DFT results

[ωB97X-D3(BJ)] activated complex through which MoH₃Cl₂ and SiH₄ exchange ligands in the gas phase to form MoH₄Cl and SiH₃Cl, along the doublet reaction coordinate: Si-Cl distance (forming bond) = 2.21 Å, Si-Cl Mayer bond order (forming bond) = 0.75
[HSE06 hybrid DFT] theta-aluminum oxide, Cl interstitial defect (Clᵢ), at the global minimum of its migration energy profile (remark: a rival form or path lies close; not checked against measurements): lowest principal value of the elastic dipole (positive if it expands the crystal) (charge +1, Fermi level at the valence band top) = 12.6 eV, middle principal value of the elastic dipole (positive if it expands the crystal) (charge +1, Fermi level at the valence band top) = 17.9 eV, highest principal value of the elastic dipole (positive if it expands the crystal) (charge +1, Fermi level at the valence band top) = 39.7 eV
[r2SCAN meta-GGA] amorphous In-Ga-O with In:Ga = 1:5, Ga atom (bonded to 5 O; 3.50 Å from the defect) at interstitial H (charge -1; as H on metal; nearest metals Ga at 1.6 Å, In at 2.0 Å, In at 3.3 Å, Ga at 3.4 Å and Ga at 3.5 Å) (remark: not checked against measurements; a learned potential made the glass; usually not the lowest form at this charge; without the cell's charged background, about 0.2 eV higher per unit of positive charge; with the core hole its sign may differ): initial-state Ga 1s binding-energy shift (relative to its element's mean in the defect-free film) = -0.36 eV, initial-state Ga 1s binding-energy shift (relative to the same atom without the defect) = 0.08 eV
[ωB97X-D3(BJ)] gaseous MnEt(CO)5⁺, doublet, cation of: pentacarbonyl(ethyl)manganese: lowest Hirshfeld spin population on one carbonyl ligand = -0.02, highest Hirshfeld spin population on one carbonyl ligand = 0.04
[r2SCAN meta-GGA] 4H-SiC (P63mc), Mg on Si's site next to a vacancy of C, 4H polytype, charge 0, Cs symmetry, local vibrational mode: the 3rd highest of 3, mostly of atoms other than the defect's Mg, in a phonon gap (remark: its lab check passed, but had no case like this): harmonic wavenumber = 682 cm-1, harmonic wavenumber (²⁶Mg in place of ²⁴Mg at the defect's Mg) = 682 cm-1, harmonic wavenumber (¹³C in place of ¹²C at a nearby C) = 669 cm-1
[rev-vdW-DF2] amorphous SiO₂ with 4.1 OH/nm², band of the O-H stretch of OH bonded to Si (one mode per cell) at the reacting site after the step O-H* + O-HfI3* → (O)2HfI2* + HI (earlier: HfI4 binds at O-H and loses I as HI), simulation cell of 1.5 nm² (remark: not checked against measurements; one small patch, and a learned potential made the glass; the product may have lower forms): infrared intensity (per cell, field normal to the surface) = 13 km/mol
[r2SCAN meta-GGA] InGaZnO₄ in a low-density amorphous state at 4.75 g/cm³, O atom (bonded to 1 In and 2 Zn; 3.10 Å from the defect) at an O vacancy with one H 3.0 Å away (charge -1; as H on metal; the missing O was bonded to 2 In and 1 Zn; the metals nearest to the vacant site are In at 1.4 Å, In at 2.4 Å, Zn at 2.6 Å, Ga at 3.1 Å and In at 3.7 Å) (remark: not checked against measurements; a learned potential made the glass; metals trap two of the electrons, and in HSE06 such forms are almost never as stable as charge +1; without the cell's charged background, about 0.2 eV higher per unit of positive charge; with the core hole its sign may differ): initial-state O 1s binding-energy shift (relative to its element's mean in the defect-free film) = -1.15 eV, initial-state O 1s binding-energy shift (relative to the same atom without the defect) = -0.47 eV
[HSE06 ΔSCF on r²SCAN geometries] amorphous phase of In-Ga-Zn-O with 5:1:6 cation stoichiometry, In atom (with a share of the trapped electrons; neighbours O at 2.10, 2.32, 2.35, 2.39 and 2.47 Å; nearest metal Zn at 2.72 Å; 2.86 Å from the defect) at interstitial H (charge -1; as a hydroxyl; nearest metals Zn at 2.6 Å, In at 2.7 Å, Ga at 2.8 Å, In at 2.9 Å and In at 2.9 Å) (remark: not checked against measurements; a learned potential made the glass; it may ionize in a larger cell; metals trap two of the electrons, and in HSE06 such forms are almost never as stable as charge +1; without the cell's charged background, about 0.2 eV higher per unit of positive charge): core-level In 3d binding-energy shift (relative to its element's mean in the defect-free film) = -0.67 eV
[rev-vdW-DF2//r²SCAN+rVV10] CoSi₂(111) (Si/Co/Si trilayer termination) + 3.6 Cl/nm² (adsorbed on the bare surface), removal of one surface atom as SiCl4(g), cell area 1.10 nm² (remark: not checked against measurements; an upper bound): removal energy (at the easiest site found, with any ligands taken from the surface) = 2.66 eV
[RPBE//rev-vdW-DF2] atomic Cl adsorbed on Si-terminated tetragonal MoSi2(112) precovered with 1.8 C6H6 per nm², 1.65 nm² cell (remark: the same calculation in rev-vdW-DF2 missed its lab check on clean surfaces; an adsorbed state may be short-lived): adsorption energy (negative if bound) = -3.28 eV
[HSE06 hybrid DFT] substitutional H on an O site in amorphous indium hafnium oxide (In/Hf = 5/1) (remark: a learned potential made the glass; not checked against measurements): standard deviation over sites of the reaction energy per H of filling the vacancy from H2 gas (charge 0 when empty and +1 when filled, Fermi level at the conduction band minimum) = 0.39 eV, standard deviation over sites of the reaction energy per H of filling the vacancy from H2 gas (charge +2 when empty and +1 when filled, Fermi level at the conduction band minimum) = 0.58 eV
[HSE06 hybrid DFT] interstitial oxygen near the interface between amorphous HfO₂ and the underlying amorphous Al₂O₃, 5.1 Å from interface 2 in a-Al₂O₃, bonded to 2 O for q = +2 and to 3 Al for q = -2, EF at the VBM of a-HfO₂, relative to O₂ molecules (remark: one site in one model; the defect moves or rebonds away from this site; not checked against measurements): formation energy (charge 0) = 1.09 eV, formation energy (charge -1) = 3.16 eV
[rev-vdW-DF2] H₂* → 2 H* on MeCp-precovered Rh(211) (2.2 MeCp nm⁻²), A = 1.78 nm² (remark: this method missed its lab check on clean surfaces' barriers; any barrier to entering the layer is left out; no saddle, as the path falls straight to the products): energy of the proposed path's top relative to the gas-phase reactant = -0.35 eV
[RPBE//rev-vdW-DF2] C2H5 adsorbed on Ru(0001) precovered with 1.3 PhEt per nm², 1.59 nm² cell, PhEt: ethylbenzene (remark: the same calculation in rev-vdW-DF2 missed its lab check on clean surfaces): formation energy (against CH4(g) and H2(g)) = 1.90 eV
[r²SCAN-D4//ωB97X-D3(BJ)] the gas-phase dissociation SeCl(NiPr2) → SeCl + NiPr2 (remark: not checked against measurements): bond dissociation energy at 0 K = 2.18 eV
[RPBE on r²SCAN geometries] ruthenium monosilicide (Pm3̄m, #221), K on the Ru site (K_Ru) (remark: not checked against measurements; may not be converged with the cell's size): solution energy (against bulk K and bulk Ru) = 7.63 eV
[harmonic transition-state theory on RPBE//rev-vdW-DF2] reaction Hf(N(CH3)2)3Cp(NH)* → Hf(N(CH3)2)3(Cp)* + NH* on Hf/N-terminated HfN(100) (remark: a much lower path may exist): log10 of the forward rate constant in s⁻¹ (200 °C) = -14.6, log10 of the forward rate constant in s⁻¹ (300 °C) = -9.7, log10 of the forward rate constant in s⁻¹ (400 °C) = -6.3, log10 of the backward rate constant in s⁻¹ (300 °C, per site at unit coverages) = 5.2
[r2SCAN meta-GGA] silicon (Fd3̄m, #227), (111) cleavage through a layer of substitutional Ge on Si sites, germanium sheet concentration 3.9/nm², equivalent to 1 in every 2 primitive planar cells, neutral supercell, split at an interlayer distance of 2.36 Å: rigid separation energy (at a rigid opening of 0.25 Å) = 0.244 J/m², rigid separation energy (at a rigid opening of 0.45 Å) = 0.627 J/m², rigid separation energy (at a rigid opening of 0.6 Å) = 0.947 J/m², rigid separation energy (at a rigid opening of 0.65 Å) = 1.055 J/m², rigid separation energy (at a rigid opening of 0.9 Å) = 1.576 J/m², rigid separation energy (at a rigid opening of 1.4 Å) = 2.436 J/m²
[ωB97M-V/SMD//B3LYP-D4] SiH₃-SiH₃ + F⁻ in water, Si-Si bond cleavage (cluster model of silicon), 4 additional explicit H₂O, etchant at 1 mol L⁻¹, associative reaction path (remark: this method missed its lab check; rough, as its top isn't a saddle): Gibbs energy barrier at 25 °C (largest rise from the reactants or any minimum reached first) = 82.0 kJ/mol, log10 of the Eyring rate per bond in s⁻¹ (25 °C, 1 mol/L of etchant) = -1.6, log10 of the second-order Eyring rate constant per bond in L mol⁻¹ s⁻¹ (25 °C, dilute limit) = -1.6
[ωB97X-D3(BJ)] the gas-phase oxidative addition Pt(CH3)2(CO)2 + GeH4 → PtH(GeH3)(CH3)2(CO)2: reaction entropy at 298 K and 1 bar = -141.8 J/(mol K), zero-point contribution to the reaction enthalpy = 8.1 kJ/mol
[HSE06 on r²SCAN geometries] amorphous In-Ga-Zn oxide (In:Ga:Zn = 3:2:1), O atom (bonded to 1 In, 1 Ga and 1 Zn; 2.71 Å from the defect) at an O vacancy holding one H (charge -1; as H on metal; the missing O was bonded to 2 In and 2 Ga; nearest metals Ga at 1.6 Å, In at 2.1 Å, Ga at 2.2 Å, In at 2.8 Å and Zn at 3.4 Å) (remark: such values missed their lab check; a learned potential made the glass; it may ionize in a larger cell; metals trap two of the electrons, and in HSE06 such forms are almost never as stable as charge +1): quadrupole coupling C_Q of ¹⁷O = 6.22 MHz
[HSE06+rVV10 on r²SCAN+rVV10 geometries] Nb adatom on a free-standing InSe monolayer containing a single top-layer Se vacancy (remark: the same calculation in r2SCAN+rVV10 missed its lab check): binding energy (at its deepest site, against the free atom, positive if bound) = 4.28 eV, energy relative to an adatom on the pristine sheet (at its deepest site) = -1.84 eV
[r2SCAN meta-GGA] H_i defect in amorphous In-W oxide, cation ratio In:W = 14:1, 156-atom model no. 3 (remark: a learned potential made the glass; not checked against measurements): mean energy over all O sites, relative to the most stable form found (charge +1) = 0.84 eV, standard deviation of the energy over all O sites (charge +1) = 0.37 eV
[PW6B95-D3(BJ)//ωB97X-D3(BJ) (ωB97X-V for some structures)] reactant complex of the gas-phase silylation Ni(acac)2 + SiH2Cl2 → Ni(SiHCl2)(acac) + Hacac, triplet; Hacac: acetylacetone (enol), acac: acetylacetonate (remark: not checked against measurements; a ground state's spin is unsure): enthalpy at 298 K relative to the separated reactants = -32.4 kJ/mol